formula & symmetry & system & theory & remark & surface energy [J/m²] \\
\hline
Pt$_2$In$_3$ intermetallic & P-3m1 & (10-10)-oriented surface, 11.8 Å film & MS0 & doubtful: it includes the strain energy of another functional's geometry & 1.35 \\
BeCdSe$_2$ (beryllium cadmium selenide) & I-42d & (110)-oriented surface, 6.0 Å film & SCAN & doubtful: it includes the strain energy of another functional's geometry & 0.46 \\
Mn$_2$Fe$_2$Co$_3$ intermetallic & Imm2 & (100)-oriented surface, 6.1 Å film & MEAM (force field) & - & 1.98 \\
Au$_3$SnBi$_3$ intermetallic & R-3 & (10-11)-oriented surface, 13.6 Å film & HSE06 & doubtful: it includes the strain energy of another functional's geometry & 0.24 \\
BaGa$_3$ intermetallic & P6$_3$/mmc & (10-11)-oriented surface, 3.6 Å film & PET-OMat-S (machine-learned potential) & - & 0.48 \\
Co3Al2B2 & Cmmm & (100) surface, 7.3 Å film & r2SCAN & doubtful: it includes the strain energy of another functional's geometry & 2.63 \\
Pt$_2$NiCu$_3$ intermetallic & I4$_1$/amd & (001)-oriented surface, 22.0 Å film & PBEsol & - & 2.05 \\
In$_2$SnS (indium tin sulfide) & I-42d & (110)-oriented surface, 4.4 Å film & r2SCAN+D3(BJ)-ATM & - & 0.38 \\
Ni$_2$CuAl$_4$ intermetallic & Amm2 & (010)-oriented surface, 5.5 Å film & r2SCAN+rVV10 & doubtful: it includes the strain energy of another functional's geometry & 2.03 \\
C14 YRu$_2$(10-10) slab & - & 4.5 Å film & PBEsol & - & 2.07 \\
Sc$_3$GaO (scandium gallium oxide) & P6$_3$/mmc & (10-10)-oriented surface, 21.0 Å film & PBEsol & - & 1.39 \\
Ta$_5$Mo$_4$Pt intermetallic & P4/mmm & (101)-oriented surface, 12.6 Å film & EAM (force field) & - & 2.47 \\
Hf$_2$MoIn intermetallic & P4/mmm & (110)-oriented surface, 7.2 Å film & r2SCAN & - & 1.97 \\
Nb$_2$Cu$_3$Al intermetallic & P6$_3$/mmc & (10-10)-oriented surface, 4.3 Å film & r2SCAN & - & 2.16 \\
Ag$_9$Cu intermetallic & P4/mmm & (110)-oriented surface, 4.1 Å film & HSE06 & doubtful: it includes the strain energy of another functional's geometry & 0.90 \\
Ti$_2$TaCu$_6$ intermetallic & P6/mmm & (11-20)-oriented surface, 10.9 Å film & r2SCAN & - & 2.44 \\
PtPd$_5$ intermetallic & C2/m & (010)-oriented surface, 4.1 Å film & PET-MAD-S 1.6 (machine-learned potential) & - & 1.83 \\
Sc$_6$NiZn$_5$ intermetallic & Cmmm & (010)-oriented surface, 13.9 Å film & r2SCAN & - & 1.42 \\
Fe$_5$Ni$_6$Ge (iron nickel germanide) & Immm & (001)-oriented surface, 15.7 Å film & PBEsol & - & 2.87 \\
half-Heusler ScNiSb(110) slab & F-43m & 10.7 Å film & LDA & doubtful: it includes the strain energy of another functional's geometry & 1.80 \\
CaNi$_4$Si$_6$ (calcium nickel silicide) & I-42m & (001)-oriented surface, 8.4 Å film & LDA & doubtful: it includes the strain energy of another functional's geometry & 1.40 \\
Sr$_2$Cu$_3$O$_5$ (strontium copper oxide) & Cmmm & (100)-oriented surface, 5.8 Å film & BLYP & doubtful: it includes the strain energy of another functional's geometry & 0.76 \\
IrRh2In4 & R-3m & (10-11) surface, 11.5 Å film & r2SCAN & - & 1.36 \\
ruthenium monoboride (RuB) & I4$_1$md & (110)-oriented surface, 7.0 Å film & PET-MAD-S 1.6 (machine-learned potential) & - & 3.13 \\